Simulation summary

crystal, case, theory, remark, result
V_O with 2 added H near the a-Al2O3/a-InGaZn4O7 interface, at a depth of 6.4 Å in amorphous InGaZn4O7 from interface 1, HSE06 hybrid DFT, one site in one model; a metastable level; the passivant doesn't stay bonded at the defect; a nearby site is lower; a lower state of another sort isn't counted; includes a wider rearrangement of the stack; this method missed its lab check, "trap energy ET − EV for the +3/+2 transition, with respect to the a-InGaZn4O7 valence band 1.22 eV"
V_O+H+F near the interface of amorphous HfO2 on amorphous InGaZn4O7, at a depth of 0.2 Å in amorphous HfO2 from interface 1, TASK, one site in one model; one charge is only metastable; includes a wider rearrangement of the stack; the same calculation in HSE06 missed its lab check, "trap energy ET − EV for the +2/0 transition, with respect to the a-InGaZn4O7 valence band 2.86 eV"